Simulation summary

crystal	symmetry	functional	electron band mass [m_e]
Br₈GeSn₃	#166	r2SCAN+rVV10	0.45
bismuth copper oxytelluride	#129	HSE06 + spin-orbit coupling	0.23